| Compound | Space group | Functional | Result |
|---|---|---|---|
| Pt4SeS3O16 | Imm2 | HSE06 | mean distance from S to its 2 nearest neighbours 1.497 Å |
| Rb<sub>2</sub>Al<sub>2</sub>SeS<sub>3</sub> | Pm, #6 | HSE06 | mean distance from S to its 2 nearest neighbours 2.251 Å; mean distance from Se to its 2 nearest neighbours 2.384 Å |